First-principles data

r2SCAN+rVV10 gives rhombohedral HfAl₂PbO₆ (No. 155) a formation energy of -2.85 eV/atom.